{"formula": "α-quartz GeO₂", "sg": "P3₁21, No. 152", "case": "Ag-for-Ge substitution", "xc": "DD-RSH-CAM", "remark": "the carriers may be the host's own; a charge may not be stable", "most positive stable charge state [e]": 4}
{"formula": "InAlP2", "sg": "P-4m2", "case": "Ir on In's site", "xc": "HSE06", "remark": "a charge may not be stable", "most positive stable charge state [e]": 2, "lower limit of the stable charge states [e]": -2}
{"formula": "InAl₃As₄", "sg": "P-43m, No. 215", "case": "Cd-for-Al substitution, alloy with an ordered atomic arrangement", "xc": "DD-RSH-CAM", "remark": "a further charge may be stable; this method missed its lab check", "most positive stable charge state [e]": 0.00, "lower limit of the stable charge states [e]": -1}
{"formula": "luzonite Ga₃AlAs₄", "sg": "P-43m, No. 215", "case": "Sb-for-Al substitution, alloy with an ordered atomic arrangement", "xc": "HSE06", "most positive stable charge state [e]": 2, "lower limit of the stable charge states [e]": 0.00}